Calculated properties

1. Hg0.745Mg0.255S (space group F-43m), random alloy: hybrid DFT (HSE06) theoretical SOC-corrected band gap 1.14 eV, theoretical bowing parameter b of the energy gap 1.29 eV
2. MgCd4Te5 (space group I-4m2), interstitial Cd: r2SCAN+rVV10 with HSE06 band edges (remark: further charges may be stable) ε(2+/+) − E_v 1.44 eV, E_c − ε(2+/+) 0.42 eV, ε(+/0) − E_v 1.61 eV, donor ionization energy (+/0) 0.25 eV